## K3BeF5 (I4/mcm)
r2SCAN results
net magnetic moment: 0.00 μB per atom